DFT results

| formula | symmetry | method | ΔHf [eV/atom] |
|---|---|---|---|
| AgCaLaTe3 | P2_1/m | r2SCAN+rVV10 | -1.4 |